- second intermediate in the aqueous cleavage of the Si-H bond of SiF3-H by F⁻ with NH4⁺, 3 further explicit waters, etchant at 1 mol/L, its parts already together, associative path; at this point: adduct: B3LYP-D4/C-PCM Si–H(leaving group) distance 1.491 Å, length of the new Si-O bond 1.986 Å, angle between the newly bound group and the leaving group at the reaction center 87 degrees
- transition state for conversion of SiH$_{2}$I$_{2}$ and PH$_{3}$ into PH$_{2}$SiHI$_{2}$ and H$_{2}$ by homogeneous vapor-phase protonolysis, singlet pathway: ωB97X-D3(BJ) interatomic distance R(Si-H) of the cleaving bond 1.80 Å, MBO of the breaking Si–H bond 0.46, interatomic distance R(H-P) of the cleaving bond 1.54 Å, MBO of the breaking H–P bond 0.67, Si···P separation in the nascent bond 2.25 Å, Mayer bond order of the forming Si-P bond 0.97
- second transition state in the aqueous oxidation of the Si-H bond of SiH(SiH3)(OH)-H (a cluster model of silicon) by peracetic acid, 3 further explicit waters, etchant at 1 mol/L, multistep oxidation; at this point: 2 H transfers: B3LYP-D4/C-PCM Si–H(leaving group) distance 1.492 Å, abs(ν$_{imag}$) 431 cm⁻¹